Simulation summary

r2SCAN+rVV10 run on bare TiN(100), MoO2Cl2 adsorbed on a full inhibitor layer of ethanol (bound by EtOH → C2H5O* + ½ H2; 6.7 per nm²), less one molecule per cell,, 1.78 nm² cell finished: shortest distance from the molecule's Mo to the surface's N = 2.08 Å, shortest distance from the molecule's O to the surface's Ti = 1.85 Å, height of the precursor's Mo above the undisturbed layer's top heavy atom = -2.4 Å, net Bader charge of the adsorbed molecule = -1.26 e